formula	system	method	remark	result
a-Al$_{2}$O$_{3}$ (7.2 F/nm²)	O atom (bonded to C) of intact adsorbed CO2, surface concentration Γ = 0.90 nm⁻²	r2SCAN on r2SCAN+rVV10 geometries	one small patch, and a learned potential made the glass; the surface is metastable, as it has a lower form; less sure, as electrons probably drifted into a level that the hole pulls down	Bader charge of O (with the core hole, counting its charge) -0.55 e; adsorbate's gain of Bader electrons with the core hole (which overstates the charge transfer) 0.13
monoclinic zirconia	La substitutional on Zr paired with an Y substitutional on Zr, charge 0, atom: O with 2 Zr at 2.00 to 2.12 Å and 1 La at 2.23 Å, 2.2 Å from the defect	DFT-r2SCAN	-	Bader charge of O (ground state) -1.29 e; change in the Bader charge of O (from the perfect crystal) 0.01 e
(101) face of alpha-cristobalite SiO$_{2}$ carrying 4.9 hydroxyls per square nanometre as single silanols	surface O atom (bonded to Si, and to Al of the adsorbate; 0.3 Å below the adsorbate-free surface's top heavy atom) beside the adsorbed product of the step O-AlMeCl* + O3 → O-AlCl(CH2-OOOH)* (earlier: AlMe2Cl monomer binds at O-H and loses Me as CH4), surface concentration Γ = 0.61 nm⁻²	r2SCAN on r2SCAN+rVV10 geometries	the product may have lower forms	Bader charge of O (ground state) -1.63 e; Bader charge of O (with the core hole, counting its charge) -0.89 e
pristine monoclinic HfO$_{2}$(001)	surface O atom (bonded to 2 Hf, and to Si of the adsorbate; 0.5 Å below the adsorbate-free surface's top heavy atom) beside intact adsorbed Si(OEt)4, surface concentration Γ = 0.95 nm⁻²	r2SCAN on r2SCAN+rVV10 geometries	the surface is metastable, as it has a lower form; partly dissociated, with a bond stretched by over 18%; at best metastable, as a reacted form is lower	Bader charge of O (ground state) -1.48 e; Bader charge of O (with the core hole, counting its charge) -0.87 e